At the r2SCAN+rVV10 level, a 4-atom Ir cluster on bare α-Al2O3(0001) (lowest form found, unreacted with the surface) (remark: this method missed its lab check; the flat form isn't level) shows an energy gain per atom on clustering of isolated adatoms (positive if clustering is favorable) of 2.39 eV, a binding energy of one atom to the rest of the adsorbed cluster, relative to an isolated adatom (positive if bound) of 3.44 eV, a per-atom energy with the bulk metal as zero of 2.98 eV, a cohesive energy per atom of the adsorbed cluster, including its bonding to the surface, vs. free atoms (positive = bound) of 4.60 eV and a splitting energy into 2-atom + 2-atom adsorbed clusters of 3.23 eV.
At the r2SCAN on HSE06 geometries level, a Si self-interstitial adjacent to a substitutional Sb atom in Si (charge 0, spin 1/2, about Cs symmetry, nucleus: Si with 4 Si at 2.30 to 2.36 Å, 3.69 Å from the atom with the most spin, mean of 2 alike) (remark: the isotropic part lacks core polarization) shows a ²⁹Si Fermi contact term of -36.1 MHz and an anisotropic HF interaction constant b for ²⁹Si (defined by A∥ = a + 2b) of -1.99 MHz.
At the r2SCAN+rVV10//rev-vdW-DF2 level, the bond-breaking step that turns adsorbed HCN into adsorbed CN plus hydrogen adatom on Si/Ti-terminated Ti5Si3(0001) (remark: the same calculation in rev-vdW-DF2 missed its lab check; run without spin, with rev-vdW-DF2's change with spin added; the program warned about an electronic state) shows an activation energy from the adsorbed reactant of 1.88 eV and an energy of the activated complex relative to the reactant in the gas phase of -2.55 eV.
According to ωB97X-D3(BJ), gaseous GeS (name: germanium monosulfide) has a Hirshfeld partial charge on germanium of 0.28 e and a Hirshfeld partial charge on sulfur of -0.28 e.
According to HSE, V_O near the a-ZrO2/a-Al2O3 interface (mixed Al/Zr coordination (1 Al, 2 Zr), 0.1 Å inside a-Al2O3 from interface 1, EF at the top of the a-ZrO2 valence band, μ set by molecular O2) (remark: one site in one model; not checked against measurements) has an E_f (q = -1) of 10.91 eV and an E_f (q = -2) of 16.00 eV.
At the B2GP-PLYP-D3(BJ)//ωB97X-D3(BJ) level, the gas-phase dissociation Me2SO → CH3SO + CH3 (parent molecule: dimethyl sulfoxide) (remark: not checked against measurements) shows a bond strength (BDE, 0 K) of 2.16 eV.
At the RPBE//r2SCAN+rVV10 level, the removal of one surface atom as TiO(g) on initially clean TiN(100) with 2.8 nm⁻² of N replaced, each by 2 O (0.71 nm² surface cell) (remark: not checked against measurements; a rebuilt layer, which a real surface needn't reach; an upper bound) shows an E_rem, lowest value among the sites found, any ligands sourced from the surface of 5.21 eV.
According to r2SCAN-D4/SMD//B3LYP-D4, the aqueous cleavage of the Ge-Ge bond of GeH3-GeH3 (a cluster model of germanium) by OH⁻ (3 additional explicit water molecules, 1 M etchant, direct pathway without adduct formation) (remark: this method missed its lab check; the change with temperature is unreliable; ωB97M-V's barriers for Ge and SiGe are far above those from measured etch rates) has a log10(k_Eyring/s⁻¹) per bond at 80 °C with 1 mol/L etchant of -2.2.
According to HSE06 on r2SCAN geometries, the non-dissociated 60° dislocation in ZnTe in F-43m, No. 216 (Burgers vector 1/2⟨110⟩, line along ⟨110⟩, glide plane (111), core structure: glide set, with a 5/7 ring and a single period, dipole array with cores 21 Å apart) (remark: this method missed its lab check; the cell has little or no gap, so it may not be converged) has a highest occupied electronic state of the two cores, referenced to the bulk valence band edge (bulk Eg = 2.24 eV) of 0.84 eV and a LUMO energy above the bulk valence-band edge, both cores considered, with a bulk bandgap of 2.24 eV of 1.20 eV.
According to DD-r2SCAN, interstitial H adjacent to a S vacancy in zinc-blende ZnS (ground-state structure at each charge state q) (remark: not checked against measurements) has a (−/+) charge transition level above the VBM of 2.79 eV, a dε(+1/-1)/dP, referenced to the VBM of -43 meV/GPa and a d(EC − ET)/dp, +1/-1 level of 105 meV/GPa.
According to ωB97X-D3(BJ), gaseous Ti(NH2)(NMe2)2⁻ (triplet, anion of: amidobis(dimethylamido)titanium) (remark: a ground state's spin is unsure; the ion is at best metastable) has a zero-point energy EZP of 5.004 eV.
According to B2GP-PLYP-D3(BJ)//ωB97X-D3(BJ), gaseous GaHMeCl (name: chlorohydrido(methyl)gallium) has a first vertical ionization energy of 10.45 eV.